formula  space group  case  functional  result
NbPdSn  P63/mmc  119Sn Mössbauer spectrum  r2SCAN  Sn Mössbauer isomer shift with respect to CaSnO₃ or SnO₂ 1.47 mm/s; quadrupole splitting ΔEQ of Sn -0.95 mm/s; electric field gradient Vzz at Sn 11.5 ×10²¹ V/m²; quadrupole asymmetry parameter for tin 0.00
orthorhombic Ti₃NbB₄  No. 38  -  r2SCAN  elastic shear modulus 204 GPa; tensile modulus 472 GPa; Poisson ratio 0.16; D_calc 5.38 g/cm3; bulk modulus of elasticity 229 GPa; universal elastic anisotropy index 0.09
orthorhombic NbCuAl  No. 38  -  r2SCAN  number of 4d electrons per niobium atom in filled states 4.4; DOS-weighted average of E − EF over occupied Nb 4d states -1.62 eV; number of 3d electrons per copper atom in filled states 9.7; DOS-weighted average of E − EF over occupied Cu 3d states -3.37 eV; number of 3p electrons per aluminum atom in filled states 2.4; DOS-weighted average of E − EF over occupied Al 3p states -3.34 eV
tetragonal Cs₃MnF₅  No. 140  -  HSE06  size of the largest magnetic moment inside any manganese atomic sphere 4.04 μ_B
PbTe3  I4/mmm  -  r2SCAN+rVV10  number of 6s electrons per lead atom in filled states 1.9; DOS-weighted average of E − EF over occupied Pb 6s states -7.99 eV; number of 6p electrons per lead atom in filled states 1.9; number of 5s electrons per tellurium atom in filled states 1.9; DOS-weighted average of E − EF over occupied Te 5s states -11.39 eV; number of 5p electrons per tellurium atom in filled states 4.1
Y4Zr2In3N3  C2/c  -  r2SCAN  number of 5p electrons per indium atom in filled states 2.2; DOS-weighted average of E − EF over occupied In 5p states -1.99 eV; number of 2p electrons per nitrogen atom in filled states 4.1; DOS-weighted average of E − EF over occupied N 2p states -4.16 eV
monoclinic YIr₃P₂  No. 12  -  r2SCAN  reflectance at 450 nm 47 %; reflectance at 550 nm 48 %; reflectance at 633 nm 46 %; reflectance at 650 nm 47 %
hexagonal Ca₃NiIn₃Ge₂  No. 189  -  r2SCAN  reflectance at 450 nm 50 %; reflectance at 550 nm 59 %; reflectance at 633 nm 59 %; reflectance at 650 nm 58 %
FeZn2  I41/amd  -  r2SCAN  stiffness matrix element C11 157 GPa; stiffness matrix element C12 94.3 GPa; stiffness matrix element C13 119 GPa; stiffness matrix element C33 139 GPa; stiffness matrix element C44 87.8 GPa; stiffness matrix element C66 67.1 GPa
rhombohedral CuRhSe₂  No. 166  -  r2SCAN  energy above the hull (EAH) 119 meV per atom; cohesive energy (E_coh) 3.90 eV atom⁻¹; D_calc 6.38 g/cm3
BaIr2Al3  Cmcm  -  r2SCAN  electric field gradient Vzz at Ba -13.7 ×10²¹ V/m²; quadrupole asymmetry parameter for barium 0.68; Ba NQCC (absolute value) 78.2 MHz; highest Ba NQR frequency 42.0 MHz
monoclinic Cr₂TiSe₄  No. 8  -  r2SCAN  PDOS(EF) of chromium 3d orbitals per eV per atom of Cr 0.31; PDOS(EF) of titanium 3d orbitals per eV per atom of Ti 0.66; PDOS(EF) of selenium 4p orbitals per eV per atom of Se 0.079
orthorhombic TiTa₅Fe₆  No. 71  -  r2SCAN  number of 3d electrons per titanium atom in filled states 2.9; DOS-weighted average of E − EF over occupied Ti 3d states -2.14 eV; number of 5d electrons per tantalum atom in filled states 4.0; DOS-weighted average of E − EF over occupied Ta 5d states -2.82 eV; number of 3d electrons per iron atom in filled states 6.9; DOS-weighted average of E − EF over occupied Fe 3d states -2.14 eV
monoclinic C₇H₁₃CoN₆  No. 11  -  r2SCAN+rVV10 shifted to the HSE06 gap  photon energy hν at the 1 per micron onset of direct absorption 6.07 eV; calculated absorption onset relative to the band gap 0.04 eV; photon energy hν at the 10 per micron onset of direct absorption 7.09 eV; α at 589 nm (direct transitions only) 0.00 per μm; ideal solar cell efficiency for a 0.5 μm thick absorber with direct absorption only 0.0 %
Na4Cr3VO8  R-3m  -  r2SCAN+U shifted to the HSE06 gap  refractive index perpendicular to the c axis at 589 nm 2.06; c-axis refractive index at 589 nm 1.88
trigonal TlMnMoF₆  No. 163  -  r2SCAN+U  electric field gradient Vzz at Mo 2.37 ×10²¹ V/m²; quadrupole asymmetry parameter for molybdenum 0.00; Mo NQCC (absolute value) 1.26 MHz; highest Mo NQR frequency 0.379 MHz; electric field gradient Vzz at F 6.32 ×10²¹ V/m²; quadrupole asymmetry parameter for fluorine 0.88
tetragonal MgRuRh₆  No. 123  -  r2SCAN  compression modulus 237 GPa
tetragonal SrPt₂AlGe  No. 129  -  r2SCAN  σ_abs/V for a small spherical nanoparticle in water at λ = 400–700 nm 32 μm²/μm³; σ_abs/V for a small spherical nanoparticle in water at λ = 700–1350 nm 5.7 μm²/μm³
tetragonal La₂YCoBi  No. 123  -  r2SCAN+rVV10  number of 5d electrons per lanthanum atom in filled states 2.4; DOS-weighted average of E − EF over occupied La 5d states -2.18 eV; number of 4f electrons per lanthanum atom in filled states 0.3; DOS-weighted average of E − EF over occupied La 4f states -1.60 eV; number of 4d electrons per yttrium atom in filled states 1.8; DOS-weighted average of E − EF over occupied Y 4d states -2.07 eV
hexagonal Sc₃Ni₂IrSn₃  No. 189  -  r2SCAN  shortest Ni–Sn distance 2.63 Å; shortest Ir–Sn distance 2.72 Å; shortest Sc–Ir distance 2.85 Å
tetragonal BaU₂O₇  No. 141  -  r2SCAN  average Bader volume of Ba 24.9 Å3; average Bader volume of U 14.5 Å3; average Bader volume of O 14.3 Å3
tetragonal Ba₇Bi₂SbO₂  No. 139  -  r2SCAN+rVV10  PDOS(EF) of barium 5d orbitals per eV per atom of Ba 0.58; PDOS(EF) of bismuth 6s orbitals per eV per atom of Bi 0.006; PDOS(EF) of bismuth 6p orbitals per eV per atom of Bi 0.078; PDOS(EF) of antimony 5s orbitals per eV per atom of Sb 0.011; PDOS(EF) of antimony 5p orbitals per eV per atom of Sb 0.066; PDOS(EF) of oxygen 2p orbitals per eV per atom of O 0.008
Y2Ni2SiC  Immm  -  r2SCAN  σ_abs/V for a small spherical nanoparticle in water at λ = 400–700 nm 19 μm²/μm³; σ_abs/V for a small spherical nanoparticle in water at λ = 700–1350 nm 8.0 μm²/μm³
cubic SrW₄O₁₂  No. 229  -  r2SCAN+U  CIELAB lightness L* 29; redness (a*) 59; CIELAB b* -9; chroma in the CIE L*a*b* colour space 59
cubic HfTiMoNi  No. 216  -  r2SCAN  interband contribution to ε2 at 3 eV 26; interband contribution to ε2 at 5 eV 9.7
tetragonal ScPt₂In₇  No. 139  -  r2SCAN  σ_abs/V for a small spherical nanoparticle in water at λ = 400–700 nm 13 μm²/μm³; σ_abs/V for a small spherical nanoparticle in water at λ = 700–1350 nm 4.8 μm²/μm³
trigonal Ag₂PdF₆  No. 162  -  r2SCAN  basal-plane hole effective mass 5.6 m_e; hole effective mass along [001] 3.2 m_e
RhPdCu3  Cm  -  r2SCAN  CIELAB lightness L* 85; redness (a*) 1; CIELAB b* 4; chroma in the CIE L*a*b* colour space 4
YZr5Ru6  Cmmm  -  r2SCAN  volume 17.7 Å³/atom
La2Pt2Zn15  R-3m  -  r2SCAN  elastic shear modulus 45.6 GPa; tensile modulus 118 GPa; Poisson ratio 0.29; D_calc 8.81 g/cm3; bulk modulus of elasticity 94.6 GPa; universal elastic anisotropy index 0.15
monoclinic Eu₂(C₄O₄)₂(C₂O₄)·4H₂O  No. 14  -  r2SCAN+rVV10  B/G ratio 1.62; speed of longitudinal sound waves 4.09 km s⁻¹; transverse acoustic velocity 2.38 km s⁻¹; average sound speed v_avg 2.64 km s⁻¹; ΘD 352 K; minimum lattice contribution to the thermal conductivity 0.99 W/(m·K)
CaAg6Sn2  P4/mmm  -  r2SCAN  volume 21.5 Å³/atom